According to PBEsol, a single Ag adatom on F-terminated Si(111) (one F per surface Si atom) (remark: the same calculation in r2SCAN+rVV10 missed its lab check on metal adatoms; an idealized termination) has an adatom adsorption energy, E<sub>ads</sub> = E(slab+atom) − E(slab) − E(atom) of -0.860 eV. According to LAK on r²SCAN geometries, an O atom (bonded to 1 Ga and 2 Zn; 2.98 Å from the defect) at an O vacancy (charge 0; the missing O was bonded to 1 In and 2 Zn; nearest metals Zn at 1.6 Å, Zn at 1.7 Å, In at 1.8 Å, Zn at 2.8 Å and In at 3.0 Å) in In-Ga-Zn oxide (amorphous, 1:1:4 metal atomic ratio) (remark: such values missed their lab check; a learned potential made the glass) has an oxygen-17 quadrupolar coupling C_Q of 4.08 MHz.